{"formula": "hexagonal TiCuSi", "sg": "P63/mmc", "xc": "GGA-PBEsol", "elastic constant C33 [GPa]": 204.4, "elastic constant C44 [GPa]": 104.0, "Poisson's ratio (Hill average)": 0.253, "longitudinal speed of sound in a polycrystal [km/s]": 7.056, "transverse speed of sound in a polycrystal [km/s]": 4.057, "elastic Debye temperature [K]": 565.6}